DFT results

| compound | system | method | remark | energy of the +3/+2 transition level relative to the valence-band edge of In0.5Ga0.5As [eV] | energy of the +3/+1 transition level relative to the valence-band edge of In0.5Ga0.5As [eV] | energy of the +2/+1 transition level relative to the valence-band edge of In0.5Ga0.5As [eV] |
|---|---|---|---|---|---|---|
| missing As atom near the interface of Al2O3 on In0.5Ga0.5As(001) terminated by cations | in the In0.5Ga0.5As slab, 7.9 Å away from its lower cation-terminated (001) boundary with Al2O3 (interface no. 2), bonded neighbours 2 Ga and 2 In | TASK | one site in one model; one charge is only metastable; the same calculation in HSE06 missed its lab check | -0.42 | -0.68 | -0.94 |